Calculated properties

We ran r2SCAN+rVV10//rev-vdW-DF2 on the reaction Al(CH3)2(Cp)* → Al(CH3)(Cp)* + CH3* on Al/Cu-terminated θ-CuAl2(101) (remark: this method puts whole depositions too far uphill) and found that its reaction energy (each species adsorbed separately) is -0.24 eV.
When the reaction Si2H6* → SiH3SiH2* + H* on Si-terminated IrSi(011) (axes b < a < c) precovered with 5.1 F per nm² (1.57 nm² cell) is calculated with RPBE//rev-vdW-DF2 (remark: not checked against measurements; an adsorbed state may be short-lived; it may split as it lands; a bond is so stretched that an adsorbate may be little more than its pieces), the reaction energy (each species adsorbed separately) is -1.53 eV.